First-principles data

| Crystal | Symmetry | System | Functional | Volume per atom [Å3/atom] |
|---|---|---|---|---|
| trigonal ordered Ge$_{0.25}$Si$_{0.75}$ | P3m1, trigonal | - | Tersoff (force field) | 20.6 |
| tetragonal BeCd$_4$S$_5$ | I-4m2, tetragonal | - | r2SCAN meta-GGA | 22.9 |
| tetragonal Fe$_2$Co | I4/mmm, tetragonal | - | MEAM (force field) | 11.6 |
| rhombohedral PbSn$_4$Te$_5$ | R-3m, rhombohedral | - | r2SCAN meta-GGA | 32.9 |
| Ga3P2Sb | I-4m2 | at 1.5 GPa | DFT-LDA | 22.0 |
| cubic ZrAuGa | F-43m, cubic | +1.5% [001] uniaxial strain | r2SCAN meta-GGA | 20.6 |
| hexagonal cobalt digermanide | P-62m, hexagonal | - | DFT (PBEsol) | 13.8 |
| Hf2RuSi2 | Immm | - | r2SCAN meta-GGA | 16.2 |